Computed values

TiS2, sheet | DFT (PBE) | ionization energy: 5.78 eV
Li2HfWO6 (R3), -1.5% uniaxial strain parallel to [0001] | DFT (PBE) | mean transverse strain: 0.453 %
Mg2VO4 (Fd-3m) | MACE-MPA-0 (machine-learned potential) | lowest optical phonon at the zone centre (negative if imaginary): 185.4 cm⁻¹
zinc-blende AlAs (F-43m), -1.5% biaxial strain in the (001) plane | PBE0@PBE | computed band gap: 2.66 eV; vs experimental value: unstrained AlAs (F-43m): band gap = 2.16 eV (approximate)